| compound | space group | functional | λ_dip (reflectance) [nm] | reflectance R(λ_dip) [%] |
|---|---|---|---|---|
| Ba4Au3Bi | I4/mmm | r²SCAN | 420 | 27 |